Simulation summary

* tetragonal ordered YIn₀.₂Al₀.₈ [P4/mmm, no. 123], (110) surface, 10.1 Å thin film: HSE (remark: doubtful: it includes the strain energy of another functional's geometry) specific surface energy 1.09 J m-2
* tetragonal K₂RuCl₄Br₂ [I4/mmm, no. 139], (100) surface, 10.4 Å thin film: GGA-PBEsol specific surface energy 0.10 J m-2
* tetragonal LaNi₄Si₂ [I4/mcm, no. 140], (101) surface, 10.3 Å thin film: HSE (remark: doubtful: it includes the strain energy of another functional's geometry) specific surface energy 1.53 J m-2
* monoclinic Ti₂Pt₃Zn [C2/m, no. 12], (100) surface, 12.3 Å thin film: WC (remark: doubtful: it includes the strain energy of another functional's geometry) specific surface energy 2.03 J m-2
* tetragonal WCo₈ [I4/mmm, no. 139], (001) surface, 7.0 Å thin film: MACE-MPA-0 (machine-learned potential) specific surface energy 2.75 J m-2
* KCNS [Pbcm], (010) surface, 6.6 Å film: revTPSS (remark: doubtful: it includes the strain energy of another functional's geometry) specific surface energy 0.13 J m-2
* monoclinic Co₄Ni₈Cu [C2/m, no. 12], (100) surface, 11.6 Å thin film: EAM (force field) specific surface energy 2.22 J m-2
* tetragonal Mg₄PdAl [I422, no. 97], (100) surface, 16.8 Å thin film: EAM (force field) specific surface energy 0.63 J m-2
* Ta3NbMo2 [P4/mmm], (110) surface, 4.5 Å film: r²SCAN specific surface energy 2.73 J m-2
* Ti2WSi2 [P4/mbm], (100) surface, 9.7 Å film: r²SCAN specific surface energy 2.76 J m-2
* tetragonal Pt₄NiAu [P4/mmm, no. 123], (101) surface, 10.7 Å thin film: HSEsol (remark: doubtful: it includes the strain energy of another functional's geometry) specific surface energy 1.84 J m-2
* orthorhombic TlHgCl₃ [Pnma, no. 62], (010) surface, 6.4 Å thin film: PET-MAD-S 1.6 (machine-learned potential) specific surface energy 0.15 J m-2
* hexagonal BaPtTe [P6₃/mmc, no. 194], (11-20) surface, 9.2 Å thin film: GGA-PBEsol specific surface energy 0.62 J m-2
* YHOSe [P21/m], (010) surface, 17.8 Å film: GGA-PBEsol specific surface energy 0.71 J m-2
* orthorhombic BeHgS₂ [Pna2₁, no. 33], (100) surface, 16.0 Å thin film: GGA-PBEsol specific surface energy 0.38 J m-2
* cubic MgPtNiAl [F-43m, no. 216], (110) surface, 17.0 Å thin film: r²SCAN specific surface energy 1.37 J m-2
* tetragonal Pt₃AuZn₄ [P4/mmm, no. 123], (110) surface, 8.1 Å thin film: WC (remark: doubtful: it includes the strain energy of another functional's geometry) specific surface energy 2.01 J m-2
* hexagonal SrIn₅ [P6/mmm, no. 191], (10-10) surface, 17.9 Å thin film: GGA-PBEsol specific surface energy 0.72 J m-2
* tetragonal ordered Cd₀.₆Zn₀.₄Se₀.₂Te₀.₈ [I-4m2, no. 119], (100) surface, 8.8 Å thin film: MACE-MPA-0 (machine-learned potential) specific surface energy 0.16 J m-2
* monoclinic TiGa₂F₈ [C2/m, no. 12], (010) surface, 3.4 Å thin film: PET-MAD-S 1.6 (machine-learned potential) specific surface energy 0.84 J m-2
* tetragonal Sc₅FeZn₄ [P4/mmm, no. 123], (110) surface, 9.1 Å thin film: HSE12 (remark: doubtful: it includes the strain energy of another functional's geometry) specific surface energy 1.18 J m-2
* tetragonal TaNb₂W₃ [P4/mmm, no. 123], (110) surface, 6.8 Å thin film: r²SCAN+SOC specific surface energy 3.05 J m-2
* orthorhombic ZrMoSi [Pnma, no. 62], (001) surface, 16.3 Å thin film: MS-B86bl (remark: doubtful: it includes the strain energy of another functional's geometry) specific surface energy 2.46 J m-2
* hexagonal Sc₂Zn₃Al [P6₃/mmc, no. 194], (10-10) surface, 13.6 Å thin film: rev-vdW-DF2 (remark: doubtful: it includes the strain energy of another functional's geometry) specific surface energy 1.49 J m-2
* YbNiAl [P-62m], (10-10) surface, 17.1 Å film: r²SCAN (remark: doubtful) specific surface energy 1.39 J m-2
* orthorhombic SrMg₂Au [Cmcm, no. 63], (110) surface, 12.3 Å thin film: GGA-PBEsol specific surface energy 0.85 J m-2
* Ti4GaAlN2 [P-6m2], (11-20) surface, 5.9 Å film: HSE (remark: doubtful: it includes the strain energy of another functional's geometry) specific surface energy 2.29 J m-2
* ZrPd2Ag [P4/mmm], (110) surface, 9.7 Å film: r²SCAN specific surface energy 1.34 J m-2
* Cr3CN [Cmcm], (110) surface, 5.3 Å film: HSE (remark: doubtful: it includes the strain energy of another functional's geometry) specific surface energy 2.51 J m-2
* Mn2CoAl [P4mm], (110) surface, 8.0 Å film: SevenNet-l3i5 (machine-learned potential) specific surface energy 1.72 J m-2
* hexagonal ordered K₂Mg₀.₅Cd₀.₅Sn [P-6m2, no. 187], (11-20) surface, 7.8 Å thin film: r²SCAN+rVV10 (remark: doubtful: it includes the strain energy of another functional's geometry) specific surface energy 0.42 J m-2
* tetragonal Y₅Au₄Al [P4/mmm, no. 123], (110) surface, 10.1 Å thin film: GAM (remark: doubtful: it includes the strain energy of another functional's geometry) specific surface energy 1.12 J m-2